Calculated properties

Crystal	Case	Method	Remark	Principal value of A(⁹⁹Tc) smallest in magnitude [MHz]	Middle-magnitude principal component of the technetium-99 hyperfine interaction [MHz]	Largest-magnitude principal value of the ⁹⁹Tc hyperfine tensor [MHz]	Core spin-polarization term in the contact hyperfine coupling of technetium-99 [MHz]
B1 magnesium oxide	substitutional technetium impurity at the magnesium site, charge +1, spin 1, about D4h symmetry, nucleus: Tc with 6 O at 2.05 to 2.12 Å, part of the defect and with the most spin	HSE06	transition-metal guests' couplings missed their lab check; the orbital term is left out, and may be large	-210	-421	-421	-74.9